DFT results

[r2SCAN] In3Ir2RhY3 (space group #189): EFG tensor eigenvalue Vzz for Ir = 28.3 ×10²¹ V/m², iridium electric field gradient (EFG) asymmetry parameter = 0.00
[r2SCAN+rVV10] Bi2Ir (space group #58): EFG tensor eigenvalue Vzz for Ir = 17.8 ×10²¹ V/m², iridium electric field gradient (EFG) asymmetry parameter = 0.37, magnitude of the Ir quadrupole coupling constant = 351 MHz, highest pure quadrupole resonance frequency of iridium = 180 MHz
[r2SCAN+rVV10] IrIn3F (space group Cmmm): EFG tensor eigenvalue Vzz for Ir = 8.42 ×10²¹ V/m², iridium electric field gradient (EFG) asymmetry parameter = 0.68, magnitude of the Ir quadrupole coupling constant = 166 MHz, highest pure quadrupole resonance frequency of iridium = 89.3 MHz
[r2SCAN] PtPdLa2Si4 (space group #38): EFG tensor eigenvalue Vzz for Pt = 5.03 ×10²¹ V/m², platinum electric field gradient (EFG) asymmetry parameter = 0.11
[r2SCAN] La2PdPt (space group Amm2): EFG tensor eigenvalue Vzz for Pt = 13.1 ×10²¹ V/m², platinum electric field gradient (EFG) asymmetry parameter = 0.50
[r2SCAN+rVV10] PtCoTe4 (space group #12): EFG tensor eigenvalue Vzz for Pt = 7.12 ×10²¹ V/m², platinum electric field gradient (EFG) asymmetry parameter = 0.14
[r2SCAN] Pt2PdLa3 (space group #167): EFG tensor eigenvalue Vzz for Pt = -32.7 ×10²¹ V/m², platinum electric field gradient (EFG) asymmetry parameter = 0.00
[r2SCAN] BaCa2Ga (space group P4/mmm): EFG tensor eigenvalue Vzz for Ba = -10.1 ×10²¹ V/m², magnitude of the Ba quadrupole coupling constant = 57.9 MHz, highest pure quadrupole resonance frequency of barium = 29.0 MHz, EFG tensor eigenvalue Vzz for Ca = 0.33 ×10²¹ V/m², magnitude of the Ca quadrupole coupling constant = 0.323 MHz, highest pure quadrupole resonance frequency of calcium = 0.069 MHz
[r2SCAN] Pt4Pd4Ir (space group #139): EFG tensor eigenvalue Vzz for Ir = -0.93 ×10²¹ V/m², iridium electric field gradient (EFG) asymmetry parameter = 0.00, magnitude of the Ir quadrupole coupling constant = 18.3 MHz, highest pure quadrupole resonance frequency of iridium = 9.15 MHz, palladium electric field gradient (EFG) asymmetry parameter = 0.50
[r2SCAN] FeIr4Ga3 (space group P4/mmm): EFG tensor eigenvalue Vzz for Ir = 2.69 ×10²¹ V/m², iridium electric field gradient (EFG) asymmetry parameter = 0.36, magnitude of the Ir quadrupole coupling constant = 53.0 MHz, highest pure quadrupole resonance frequency of iridium = 27.1 MHz
[r2SCAN] C15 Ir2Eu: EFG tensor eigenvalue Vzz for Ir = -22.8 ×10²¹ V/m², iridium electric field gradient (EFG) asymmetry parameter = 0.00, magnitude of the Ir quadrupole coupling constant = 449 MHz, highest pure quadrupole resonance frequency of iridium = 224 MHz
[r2SCAN+U+rVV10] RbNiIrCl6 (space group P312): EFG tensor eigenvalue Vzz for Ir = 1.80 ×10²¹ V/m², iridium electric field gradient (EFG) asymmetry parameter = 0.00, magnitude of the Ir quadrupole coupling constant = 35.5 MHz, highest pure quadrupole resonance frequency of iridium = 17.8 MHz
[r2SCAN+rVV10] AuLiCsSb (space group #160): EFG tensor eigenvalue Vzz for Au = 38.8 ×10²¹ V/m², gold electric field gradient (EFG) asymmetry parameter = 0.00, magnitude of the Au quadrupole coupling constant = 513 MHz, highest pure quadrupole resonance frequency of gold = 256 MHz
[r2SCAN] Au3AgHf2 (space group #99): EFG tensor eigenvalue Vzz for Ag = 0.75 ×10²¹ V/m²
[r2SCAN] In2AuBaSi (space group #107): EFG tensor eigenvalue Vzz for Au = -15.5 ×10²¹ V/m², gold electric field gradient (EFG) asymmetry parameter = 0.00
[r2SCAN] SnPtTb (space group #62): EFG tensor eigenvalue Vzz for Pt = 10.1 ×10²¹ V/m², platinum electric field gradient (EFG) asymmetry parameter = 0.49